| Formula | Space group | Functional | Result |
|---|---|---|---|
| LiVO3 | R3 | r2SCAN+rVV10 | ΔH<sub>f</sub> -2.5 eV per atom |
| Cd<sub>3</sub>PI<sub>3</sub> | #6 | DFT-HSE06 | theoretical band gap 2.2 eV |